Simulation summary

## amorphous In-Ga-Zn-O (In:Ga:Zn = 3:1:1), Ga atom (neighbours O at 1.81, 1.85, 1.87 and 1.95 Å; nearest metal In at 2.96 Å), non-defective cell, melt-quench realization 4
LAK ΔSCF on r2SCAN geometries results
remark: not checked against measurements; a learned potential made the glass
core-level Ga 2p binding-energy shift (relative to its element's mean in the defect-free film): 0.53 eV